Calculated properties

Calculations on ZrHf in P-6m2, no. 187 (+3% (0001) biaxial strain, out-of-plane dimension fixed) with PBEsol yield a DOS near EF (about ±0.2 eV) of 0.913 states/eV per atom, an energy difference ΔE with respect to the unstrained lattice of 27.73 meV/atom and an average in-plane stress (tensile positive) of 6.345 GPa.
With r2SCAN+rVV10, we obtain for TiMg7 in Fm-3m, no. 225 a DOS near EF (about ±0.2 eV) of 0.485 states/eV per atom, a spin polarisation near the Fermi level of -22.76 % and a largest local spin magnetic moment μ_spin of 1.500 μ_B.
Calculations on Ni2PtRuSi4 in Pm, no. 6 (under uniaxial strain of -1.5% in the [100] direction) with PBE yield a DOS near EF (about ±0.2 eV) of 0.404 states/eV per atom, an energy difference ΔE with respect to the unstrained lattice of 1.493 meV/atom and a longitudinal stress in uniaxial tension (+) or compression (−) of -1.621 GPa.
Calculations on Sn4CSi3 in Pmm2 with LAK yield a DOS near EF (about ±0.2 eV) of 0.154 states/eV per atom.